compound, space group, functional, remark, mixing enthalpy with respect to Pm InSb3S2Te4 and Pm InSb3Se2Te4 [meV per atom]
InSb3SeSTe4, "Pm, No. 6", HSEsol, doubtful: it includes the strain energy of another functional's geometry, 1.312